First-principles data

Q: What does LC-ωPBE-D3(BJ)/SMD//B3LYP-D4 give for the aqueous cleavage of the Si-O bond of Si(OSiH3)3-OH (a cluster model of SiO2) by HO2⁻ (keeping its O-O bond) (3 further explicit waters, etchant at 1 mol/L, associative path) (remark: this method missed its lab check)?
A: The G(reactant complex) − G(separated reactants) at 25 °C is -16.0 kJ mol⁻¹, the relative Gibbs energy of TS1 (Si-O formation, 25 °C, separated reactants taken as zero) is 29.8 kJ mol⁻¹, the Gibbs free energy of the intermediate (adduct) relative to the separated reactants at 25 °C is 7.4 kJ mol⁻¹, the ΔG(TS2, Si–O cleavage + H transfer) vs. separated reactants at 25 °C is 61.0 kJ mol⁻¹ and the ΔG of the product complex vs. separated reactants (25 °C) is 5.7 kJ mol⁻¹.

Q: What does PBE0-D3(BJ)/SMD//B3LYP-D4 give for the breaking of the Si–N linkage by the HF$_{2}$⁻ ion in water for hydrogen-rich nitride or polysilazane modeled as the SiH$_{2}$(NH$_{2}$)-NHSiH$_{3}$ cluster (plus 3 explicit H2O, etchant conc. 1 M, proceeding associatively) (remark: this method missed its lab check)?
A: The G(reactant complex) − G(separated reactants) at 25 °C is 21.0 kJ mol⁻¹, the relative Gibbs energy of TS1 (Si-F formation, 25 °C, separated reactants taken as zero) is 38.7 kJ mol⁻¹, the relative free energy ΔG of the adduct IM1 at 25 °C (separated reactants taken as zero) is -31.0 kJ mol⁻¹, the Gibbs free energy of TS2 (Si–F bond formation) relative to the separated reactants at 25 °C is 16.4 kJ mol⁻¹, the second-intermediate free energy referenced to the free reactants (adduct, 25 °C) is -5.2 kJ mol⁻¹ and the ΔG‡ for H transfer via TS3 measured from the separated reactants at 25 °C is 3.0 kJ mol⁻¹.

Task: estimate the PBE0-D3(BJ)/SMD//B3LYP-D4 result for Si-O bond breaking (Ti silicate cluster: Si(OH)$_{3}$-OTi(OH)$_{3}$, etchant: HF, solvent: water) (plus 3 explicit H2O, etchant conc. 1 M, proceeding associatively) (remark: this method missed its lab check; includes the metal's uptake of water; the metal may hold too few waters; forms with a further bridge, which can be much lower, were left out).
Answer: G(reactant complex) − G(separated reactants) at 25 °C 4.9 kJ mol⁻¹, relative Gibbs energy of TS1 (Si-F formation, 25 °C, separated reactants taken as zero) 46.3 kJ mol⁻¹, relative free energy ΔG of the adduct IM1 at 25 °C (separated reactants taken as zero) 21.5 kJ mol⁻¹, G(TS2) − G(separated reactants) for H transfer at 25 °C 40.2 kJ mol⁻¹, second-intermediate free energy referenced to the free reactants (adduct, 25 °C) 38.4 kJ mol⁻¹ and free energy of the third transition state (Si-O bond breaking) with respect to the isolated reactants at 25 °C 43.7 kJ mol⁻¹

Task: estimate the ωB97M-V/C-PCM//B3LYP-D4 result for B-O cleavage by aqueous H$_{2}$F$_{3}$⁻ etchant in a B(OH)$_{2}$-OSi(OH)$_{3}$ cluster model of BSG (borosilicate glass) (plus 3 explicit H2O, etchant conc. 1 M, proceeding associatively) (remark: this method missed its lab check).
Answer: G(reactant complex) − G(separated reactants) at 25 °C 11.7 kJ mol⁻¹, relative Gibbs energy of TS1 (B-F bond forming and H transfer, 25 °C, separated reactants taken as zero) 41.0 kJ mol⁻¹, relative free energy ΔG of the adduct IM1 at 25 °C (separated reactants taken as zero) 16.1 kJ mol⁻¹, second-intermediate free energy referenced to the free reactants (adduct, 25 °C) 25.6 kJ mol⁻¹, free energy of the third transition state (B-O bond breaking) with respect to the isolated reactants at 25 °C 29.0 kJ mol⁻¹ and ΔG of the product complex vs. separated reactants (25 °C) -1.9 kJ mol⁻¹

Q: What does ωB97M-V/SMD//B3LYP-D4 give for YCl$_{2}$(H$_{2}$O)–OY(OH)$_{2}$(H$_{2}$O) + H2O (aqueous Y–O cleavage, Y$_{2}$O$_{3}$ cluster model) (model with 3 extra explicit waters, bond hydrolysis in pure water) (remark: this method missed its lab check; includes the metal's uptake of water; the metal may hold too few waters; forms with a further bridge, which can be much lower, were left out)?
A: The G(reactant complex) − G(separated reactants) at 25 °C is -89.1 kJ mol⁻¹, the ΔG‡ (Y–O cleavage, 25 °C, vs. separated reactants) is -53.2 kJ mol⁻¹ and the ΔG of the product complex vs. separated reactants (25 °C) is -71.8 kJ mol⁻¹.

Q: What does DLPNO-CCSD(T)/CBS//B3LYP-D4 plus ωB97M-V/SMD solvation give for the aqueous HO$_{2}$⁻ etch step that breaks the Si-O bond of the SiO$_{2}$ model cluster SiF$_{3}$-OSiH$_{3}$ but not the etchant's O-O bond (plus 3 explicit H2O, etchant conc. 1 M, proceeding associatively) (remark: this method missed its lab check)?
A: The G(reactant complex) − G(separated reactants) at 25 °C is 22.9 kJ mol⁻¹, the relative free energy ΔG of the adduct IM1 at 25 °C (separated reactants taken as zero) is -49.1 kJ mol⁻¹, the Gibbs free energy of TS2 (Si–O bond formation) relative to the separated reactants at 25 °C is -31.0 kJ mol⁻¹, the second-intermediate free energy referenced to the free reactants (adduct, 25 °C) is -34.7 kJ mol⁻¹, the Gibbs energy ΔG of transition state 3 (involving 3 hydrogen transfers) at 25 °C referenced to the reactants at infinite separation is 2.3 kJ mol⁻¹ and the relative free energy ΔG of the adduct INT3 at 25 °C with the separated reactants as reference is -37.3 kJ mol⁻¹.

Q: What does r2SCAN-D4/SMD//B3LYP-D4 give for the aqueous cleavage of the Si-O bond of SiF3-OGe(OH)3 (a cluster model of SiGe's oxide) by H3PO4 (3 further explicit waters, etchant at 1 mol/L, associative path) (remark: this method missed its lab check)?
A: The G(reactant complex) − G(separated reactants) at 25 °C is 9.7 kJ mol⁻¹, the relative free energy ΔG of the adduct IM1 at 25 °C (separated reactants taken as zero) is 2.1 kJ mol⁻¹, the Gibbs free energy of TS2 (Si–O bond formation) relative to the separated reactants at 25 °C is 16.0 kJ mol⁻¹, the second-intermediate free energy referenced to the free reactants (adduct, 25 °C) is 7.9 kJ mol⁻¹, the ΔG‡ for H transfer via TS3 measured from the separated reactants at 25 °C is 16.0 kJ mol⁻¹ and the relative free energy ΔG of the adduct INT3 at 25 °C with the separated reactants as reference is 16.0 kJ mol⁻¹.

Q: What does r2SCAN-D4/SMD//B3LYP-D4 give for HF$_{2}$⁻-mediated Si–O bond scission in the SiO$_{2}$ model cluster SiF$_{3}$-OSiH$_{3}$ in water (plus 3 explicit H2O, etchant conc. 1 M, proceeding associatively) (remark: this method missed its lab check)?
A: The G(reactant complex) − G(separated reactants) at 25 °C is 23.8 kJ mol⁻¹, the relative free energy ΔG of the adduct IM1 at 25 °C (separated reactants taken as zero) is -23.6 kJ mol⁻¹, the Gibbs free energy of TS2 (Si–F bond formation and 2 H transfers) relative to the separated reactants at 25 °C is -4.0 kJ mol⁻¹, the second-intermediate free energy referenced to the free reactants (adduct, 25 °C) is -40.2 kJ mol⁻¹, the relative free energy ΔG of the adduct INT3 at 25 °C with the separated reactants as reference is -45.8 kJ mol⁻¹ and the TS4 Gibbs energy ΔG referenced to the separate reactants at 25 °C (Si–O bond rupture) is -19.4 kJ mol⁻¹.